Simulation summary

r²SCAN predicts that Na2PaMoO6 (space group C2/m) has an electron density of states mass of 2.6 m_e, an effective density of conduction states at 300 K of 1.1e+20 per cm³, a distance to the next conduction band of its spin of 0.09 eV, a hole mass of 7.9 m_e, a hole density of states mass of 13 m_e and an effective density of valence states at 300 K of 1.1e+21 per cm³.